Computed values

When Zr5Ru4Ag (P4/mmm) is calculated with r²SCAN, the L* value is 76, the a* is 0.00, the b* value is 5 and the C* is 5.

When Ca5Mg4 (C2/m) is calculated with r²SCAN, the L* value is 87, the a* is 0.00, the b* value is 5 and the C* is 5.

We ran r²SCAN on Sr2PtCu3Sb4 (P-4m2) and found that its L* value is 68, its a* is 4, its b* value is -10 and its C* is 11.

When Y4As2PSe (P2/m) is calculated with r²SCAN, the L* value is 61, the a* is -1, the b* value is -5 and the C* is 5.

When ZrRhAg2 (I4/mmm) is calculated with r²SCAN, the L* value is 79, the a* is -1, the b* value is -5 and the C* is 5.

We ran r²SCAN on Sc2PdZn16 (R3m) and found that its L* value is 78, its a* is 2, its b* value is -2 and its C* is 3.

We ran r²SCAN on PdSbAs (P2_13) and found that its L* value is 82, its a* is 1, its b* value is 0.00 and its C* is 1.

We ran r²SCAN on CaLa2Ag9 (R-3m) and found that its L* value is 87, its a* is -2, its b* value is 7 and its C* is 8.